Crystal, Space group, Theory, HSE06 density-of-states hole mass mdh [m_0]
Mg₃ZnSe₄, P-43m, "HSE06 with spin-orbit coupling where it matters, at 300 K", 1.76
Sn₂P₂Se₆, P2₁/c, "HSE06 with spin-orbit coupling where it matters, at 300 K", 1.59